{"formula": "IrTe5", "sg": "P-3m1, No. 164", "xc": "r²SCAN", "hyperbolic window width ΔE [eV]": 0.00, "chroma": 4, "perceptual lightness L*": 87, "a* (redness/greenness)": -1, "CIE b*": 4, "minimum plasma energy over polarizations [eV]": 3.66}
{"formula": "BaMg2Zn4", "sg": "I4/mmm", "xc": "r²SCAN", "hyperbolic window width ΔE [eV]": 0.00, "chroma": 0.0, "perceptual lightness L*": 88, "a* (redness/greenness)": 0.00, "CIE b*": 0.0, "minimum plasma energy over polarizations [eV]": 4.10}
{"formula": "LaSb2O", "sg": "Pmn21, No. 31", "xc": "r²SCAN", "hyperbolic window width ΔE [eV]": 0.73, "chroma": 2, "perceptual lightness L*": 85, "a* (redness/greenness)": 1, "CIE b*": -2, "minimum plasma energy over polarizations [eV]": 0.62}
{"formula": "SrMg5", "sg": "P6/mmm, No. 191", "xc": "r²SCAN", "hyperbolic window width ΔE [eV]": 0.00, "chroma": 2, "perceptual lightness L*": 90, "a* (redness/greenness)": -1, "CIE b*": 2, "minimum plasma energy over polarizations [eV]": 4.89}
{"formula": "Li2TlAl", "sg": "F-43m, No. 216", "xc": "r²SCAN", "hyperbolic window width ΔE [eV]": 0.00, "chroma": 5, "perceptual lightness L*": 82, "a* (redness/greenness)": 0.00, "CIE b*": -5, "minimum plasma energy over polarizations [eV]": 2.97}
{"formula": "Mg4TlPb3", "sg": "Im-3m, No. 229", "xc": "r²SCAN", "hyperbolic window width ΔE [eV]": 0.00, "chroma": 22, "perceptual lightness L*": 87, "a* (redness/greenness)": 22, "CIE b*": 6, "minimum plasma energy over polarizations [eV]": 7.64}
{"formula": "NbSe5", "sg": "Cmcm", "xc": "r²SCAN", "hyperbolic window width ΔE [eV]": 0.06, "chroma": 7, "perceptual lightness L*": 67, "a* (redness/greenness)": 1, "CIE b*": 7, "minimum plasma energy over polarizations [eV]": 0.80}
{"formula": "C54 TiGe2", "sg": "Fddd", "xc": "r²SCAN", "hyperbolic window width ΔE [eV]": 0.00, "chroma": 3, "perceptual lightness L*": 77, "a* (redness/greenness)": 0.00, "CIE b*": -3, "minimum plasma energy over polarizations [eV]": 4.89}